Calculated properties

* m-HfO2, F_O–Lu_Hf center: PBE0 E_bind (positive if bound) for (F_O-Lu_Hf) (q = +1) formed from F_O (q = +1) + Lu_Hf (q = 0) 0.24 eV, E_bind (positive if bound) for (F_O-Lu_Hf) (q = 0) formed from F_O (q = +1) + Lu_Hf (q = -1) 0.50 eV, E_bind (positive if bound) for (F_O-Lu_Hf) (q = -1) formed from F_O (q = 0) + Lu_Hf (q = -1) 0.38 eV